First-principles data

| compound | symmetry | system | method | ionization potential (IP) [eV] |
|---|---|---|---|---|
| K2Na2IrO4 | P21/c | (001) surface, ending in half a plane of K over O, Na2O, KIrO, O, O, KIrO, Na2O, O and 2 K, from the bulk band edges | DFT-r2SCAN | 2.43 |
| AgTeO2(NO3) | Pbcn | (120) surface, ending in half a plane of Ag2O4 over O, O, Te, O, N, N, O, Te, O, O, Ag2O4 and O, from the bulk band edges | DFT-r2SCAN | 6.13 |
| Ba2W3O10 | C2/m | (100) face, terminated by a half-occupied layer of O, with O beneath, from the bulk band edges | DFT-HSE06 | 4.26 |
| C9H4FeN2O4 | P2_1/c | (001) face, terminated by H (out of CH2), with N (out of CN), C (out of CH), H (out of CH), C (out of CN), N, CH (out of CH2) and C beneath, from the bulk band edges | r²SCAN+rVV10 | 4.93 |